Calculated properties

Tl2BiSbSe4 (C2/m), -2% biaxial strain in the (010) plane by GGA-PBEsol => unit cell dimension a 14.64 angstrom, b 4.258 angstrom, cell parameter along the c axis 7.125 angstrom, crystallographic density D_x 7.994 g cm⁻³, average nearest-neighbor distance ⟨d_NN⟩ 2.930 angstrom, minimum distance from Se to its nearest neighbors 2.853 angstrom
Mo3WS8 (Pmm2) by PBE+D3(BJ) (remark: doubtful) => average electron effective mass 0.70 m₀